First-principles data

According to classical Monte Carlo in a field (on HSE06's couplings and r2SCAN+U's moments), double perovskite NiMnIn<sub>2</sub>O<sub>6</sub> has a peak volumetric MCE entropy change (ΔB = 5 T) of 48.5 mJ/(cm³ K) and a maximum magnetocaloric entropy change per unit mass at 5 T of 6.9 J/(kg K).